## Cd2Zn3S5 (R3m), (11-20) surface, 6.0 Å film
rev-vdW-DF2 results
VBM depth below vacuum: 6.26 eV